Within PBE, a two-dimensional structure of WS₂ is found to have a calculated minimum direct energy gap of 1.844 eV.

Within PBE, GaIn₃As₂P₂ in P4̄m2 is found to have a calculated bandgap energy of 0.00 eV.

Within PBE+SOC, Cs2CdHgH6 in Fm-3m is found to have a calculated bandgap energy of 0.00 eV.

Within PBE+U, Cu₁₁LaEuMg in Pmc2₁ is found to have a magnetization M of 0.51 μB/atom.

Within PBE, WHfO4 in Pmn21 is found to have a mass per unit volume of 9.675 g/cm³, an average distance from each atom to its closest neighbor of 2.021 Å, a lattice parameter a of 3.035 Å, a cell length b of 9.821 Å, a unit-cell edge length c of 4.910 Å and a mean distance between the hafnium site and the 6 closest atoms of 2.083 Å.

Within PBE+D3(BJ), NaRbHI in P4mm (ε_[001] = +2%, uniaxial) is found to have a volume of 33.3 Å^3/atom.

Within LDA, HfSi₅N₈ in Pm (remark: doubtful: it includes the strain energy of another functional's geometry) is found to have a ΔE_f of -1.35 eV/atom.

TiKOSe in Pmm2 (biaxially strained by +0.75% in the (100) plane) was studied in SCAN, where its magnetization M equals 0.25 μB/atom.